{"compound": "h-BN", "space_group": "P63/mmc", "system": "substitutional Ca on the B site", "method": "r²SCAN+rVV10", "Bader charge of the Ca atom (defect charge +1) [e]": 1.53, "Bader charge of the Ca atom (defect charge 0) [e]": 1.48, "Bader charge of the Ca atom (defect charge -1) [e]": 1.43}